Within r²SCAN, gold incorporated on the zirconium sublattice in ordered Hf₀.₅Zr₀.₅O₂ in Cmmm is found to have a Bader charge of the Au atom in charge state +1 of 1.77 e, a Bader charge of the Au atom in charge state 0 of 1.53 e, a Bader charge of the Au atom in charge state -1 of 1.29 e, a Bader charge of the Au atom in charge state -2 of 0.99 e and a Bader charge of the Au atom in charge state -3 of 0.44 e.
An interstitial gold atom in indium arsenide was studied in r²SCAN+rVV10, where its Bader charge of the Au atom in charge state +1 equals -0.34 e.
Gold incorporated on the germanium sublattice in rhombohedral germanium telluride was studied in r²SCAN+rVV10, where its Bader charge of the Au atom in charge state -1 equals -0.20 e.
An interstitial gold atom in ferroelectric orthorhombic zirconia was studied in r²SCAN (remark: the guest may have taken a host atom's site; this charge state isn't settled), where its Bader charge of the Au atom in charge state -2 equals -0.68 e.